Simulation summary

DFT (r2SCAN) run on TlFe7Sc15GeS32 in Cm, #8 finished: volume = 21 Å³/atom
DD-r²SCANH with spin-orbit coupling run on Tl9GaTi3O12 in P1, #1 finished: calculated band gap = 2.8 eV
DFT (r2SCAN) run on Nd5NSe4 in P-1 finished: density = 7.07 g/cm³, energy above competing phases = 26 meV/atom, states at Fermi level = 0.41 per eV per atom
DFT (r2SCAN) run on Ni3Ru2Al6 in I4/mmm, #139, (001) slab, without spin polarization finished: surface energy = 1.5 J/m2
DFT (r2SCAN) run on Bi2GeTeO8 in P-1, #2 finished: shear modulus = 71 GPa, Young's modulus = 178 GPa
r²SCAN, against HSE06's band edges run on diamond-cubic Ge, point defect P(Ge) finished: P's donor level below the conduction-band bottom = 0.02 eV, defect's deepest level, from the nearer band edge = 0.02 eV
DFT (r2SCAN) run on Zr2Re3Os in R-3, #148 finished: formation energy = -0.4 eV/atom
DFT (r2SCAN) run on HfMoN3 in Cmcm, #63, (011) slab finished: surface energy = 1.0 J/m2
DFT (r2SCAN) run on CoNiAlSi2 in P3m1, #156, (01-11) slab finished: adsorption energy of whole H2 in r2SCAN = -0.35 eV
DD-RSH-CAM with spin-orbit coupling run on SrLa2Cu2ZnTe3Se3 in Cm, #8 finished: calculated excess of the least direct gap over the band gap by DD-RSH-CAM = 0.55 eV
DFT (r2SCAN) run on Li2Mg12ScInS16 in P4/mmm finished: volume = 18 Å³/atom
r²SCAN+rVV10 run on CsGaS2-mC16 in C2/c, #15 finished: magnetic moment = 0.0 μB/atom
r²SCAN+rVV10 run on NaPO3NH3 in R-3, #148 finished: formation energy = -1.5 eV/atom
derived from HSE06, and from the study of doping limits (r²SCAN, against HSE06's band edges) run on CaAlSnN3 in Pmc21, #26 finished: span between the two doping limits = 0.53 eV
hybrid DFT (HSE06) run on Hf2SnO5 in C2/c, #15 finished: calculated band gap = 3.4 eV
DFT (r2SCAN) run on GeSi3O in P3 finished: formation energy = -0.8 eV/atom
DFT (r2SCAN) run on Be2TiO4 in R-3, neutral O vacancy finished: change of the net moment by a vacancy = 0.00 μB
DFT (r2SCAN) run on TaW4GeB2 in I4/mcm, #140, (213) slab finished: surface energy = 2.7 J/m2
r²SCAN+rVV10 run on K6Tl3Hg10VS20 in C2 finished: formation energy = -0.6 eV/atom
DFT (r2SCAN) run on NaNi12Zn2In25 in P2, #3 finished: density = 8.12 g/cm³, energy above competing phases = 54 meV/atom, cohesive energy = 3.14 eV/atom, states at Fermi level = 0.37 per eV per atom
DFT (r2SCAN) run on Gd4TiO4Se4 in C2/m, #12 finished: density = 6.85 g/cm³, energy above competing phases = -17 meV/atom, cohesive energy = 6.14 eV/atom
hybrid DFT (HSE06) run on MgPH in C2 finished: calculated least direct gap = 3.32 eV
DFT (r2SCAN) run on Rh2In3Sb in Pn-3m, #224 finished: volume = 21 Å³/atom
r²SCAN+rVV10 run on AcI3 in P-6, #174, (10-10) slab, same facet, different termination finished: surface energy = 0.2 J/m2